Simulation summary

MACE-MPA-0 (machine-learned potential) run on Sn₅Sr (space group P6/mmm, No. 191) finished: E_form = -0.26 eV per atom
DFT-r2SCAN run on Al₃Pt₂Sc (space group P6/mmm, No. 191) finished: mean atomic volume = 16.6 Å³ per atom
DFT-r2SCAN run on CaH₄Mg₃P₄ (space group P2, No. 3) (remark: doubtful: it relaxed to a cell whose proportions differ from the given one's by over 8%) finished: B0 = 29 GPa
r2SCAN+D3(BJ) run on F₈KRbSb₂ (space group C2, No. 5) finished: average high-frequency dielectric constant = 2.286, orientationally averaged refractive index in the long-wavelength limit = 1.512
PBE0 run on LuNa₂S₃ScSe (space group Pm, No. 6) finished: calculated smallest direct gap = 3.416 eV
DFT-HSE06 run on Ge₅SiSn₂ (space group Cm, No. 8), +3% (001) biaxial strain, out-of-plane dimension fixed finished: energy difference ΔE with respect to the unstrained lattice = 22.78 meV per atom, direction-averaged in-plane stress σip (positive for tension) = 4.186 GPa
DFT-PBEsol run on InAl3P2Sb2 (space group Cm), +2.25% shear strain between [010] and [001] (remark: without LO-TO splitting) finished: top zone-centre optical mode = 388 1/cm
rMS-RPBEl run on C₂Ge₃Si₄Sn (space group Imm2, No. 44) finished: E_form = 0.30 eV per atom
DFT (LDA) run on Sn2Bi2S5 (space group Cm) finished: E_form = -0.39 eV per atom
BLYP+D3(BJ)+SOC run on AsP₆Sb (space group R3, No. 146) finished: lowest optical-branch frequency at the BZ center (negative for an imaginary mode) = 65.90 1/cm
DFT-r2SCAN run on AlFeIrTa (space group F-43m, No. 216) finished: magnetic moment per atom = 0.25 Bohr magnetons per atom
LAK run on Ge₃Si₂Zr (space group P3m1, No. 156) finished: mean atomic volume = 24.8 Å³ per atom